Computed values

compound, space group, case, theory, remark, result
monoclinic ZrO2, P21/c, interstitial F, r2SCAN, -, Bader charge of the F atom (defect charge -1) -0.80 e
triclinic ordered GeSe₀.₇₅S₀.₂₅, P1̄, "F replacing Se, alloy with ordered site occupancy, 2i crystallographic site with 3 adjacent germanium atoms, 2.57 Å away on average", r2SCAN+rVV10, -, Bader charge of the F atom (defect charge +1) -0.77 e; Bader charge of the F atom (defect charge -1) -0.79 e
cubic ordered InAs₀.₂₅P₀.₇₅, P4̄3m, "F in an interstitial position, ordered alloy", r2SCAN+rVV10, -, Bader charge of the F atom (defect charge -1) -0.85 e
tetragonal BaTiO₃, -, F in an interstitial position, r2SCAN, the perfect host is probably unstable at 0 K, Bader charge of the F atom (defect charge +1) -0.82 e; Bader charge of the F atom (defect charge -1) -0.77 e
triclinic ordered Hf₀.₅Zr₀.₅O₂, P1̄, "F in an interstitial position, ordered alloy", r2SCAN, the guest may have taken a host atom's site, Bader charge of the F atom (defect charge +1) -0.80 e
alpha-Al2O3, R-3c, interstitial F, r2SCAN, -, Bader charge of the F atom (defect charge +3) -0.91 e; Bader charge of the F atom (defect charge +2) -0.91 e; Bader charge of the F atom (defect charge +1) -0.92 e; Bader charge of the F atom (defect charge -1) -0.94 e
bixbyite Dy₂O₃, -, F replacing O, r2SCAN, -, Bader charge of the F atom (defect charge +1) -0.85 e
orthorhombic Ta₃N₅, Cmcm, F in an interstitial position, r2SCAN, the guest may have taken a host atom's site, Bader charge of the F atom (defect charge +3) -0.82 e; Bader charge of the F atom (defect charge +1) -0.82 e
cubic C, Fd3̄m, F substitutional, r2SCAN, this charge state isn't settled, Bader charge of the F atom (defect charge +2) -0.56 e; Bader charge of the F atom (defect charge +1) -0.56 e; Bader charge of the F atom (defect charge -2) -0.69 e
3R-MoS₂, -, F in an interstitial position, r2SCAN+rVV10, -, Bader charge of the F atom (defect charge +1) -0.67 e; Bader charge of the F atom (defect charge -1) -0.69 e